Simulation summary

DFT-r2SCAN run on Co1 Li2 O1 S1 (#26) finished: ΔEf = -1.4 eV atom⁻¹
DFT-HSE06 run on LuCuS2 (Pnma) finished: ΔEf = -1.5 eV atom⁻¹
r2SCAN+rVV10 run on RbFeBeAs2 (P42/mmc) finished: ΔEf = -0.4 eV atom⁻¹
DFT-r2SCAN run on LiHf2AsSe3 (P-1) finished: ΔEf = -1.4 eV atom⁻¹
DFT-r2SCAN run on ordered In₀.₇₅Ga₀.₂₅P (#31) finished: ΔEf = -0.4 eV atom⁻¹
DFT-r2SCAN run on Sr2FeInO5 (Ima2) finished: ΔEf = -2.4 eV atom⁻¹
DFT-r2SCAN run on intermetallic Zr₂Mo₃Ir (#194) finished: ΔEf = -0.4 eV atom⁻¹
DFT-r2SCAN run on BaPd₃Ge₂ (barium palladium germanide) (#74) finished: ΔEf = -0.7 eV atom⁻¹